rhombohedral Pt [R-3m], -2% biaxial strain in the (0001) plane | HSE06 | density of states within about 0.2 eV of the Fermi level: 0.961 states/eV per atom | mean Fermi velocity: 6.616 10⁵ m/s | energy relative to the unstrained cell: 20.09 meV/atom | mean in-plane stress, positive in tension: -11.58 GPa
orthorhombic MoP2 [Cmc21], at 3 GPa | BEEF-vdW | density of states within about 0.2 eV of the Fermi level: 0.172 states/eV per atom
hexagonal Ba4Ir2AuZn [P-6m2] | r2SCAN+rVV10 | density of states within about 0.2 eV of the Fermi level: 0.755 states/eV per atom
cubic SnNi3S4 [P-43m] | GAM | density of states within about 0.2 eV of the Fermi level: 1.077 states/eV per atom | shear modulus (Hill average): 17.04 GPa | Young's modulus (Hill average): 43.79 GPa | elastic constant C11: 63.11 GPa | elastic constant C12: 19.35 GPa | elastic constant C44: 14.41 GPa